First-principles data

Formula & Symmetry & System & Functional & Mean outward shift of the defect site's first shell of neighbours [Å] & Largest shift of a host atom [Å] \\
\hline
GaAl$_{6}$As$_{7}$ & Cm & neutral point defect V$_{As}$ (site 3 of 7), 42-atom cell & GGA-PBE & -0.278 & 0.453 \\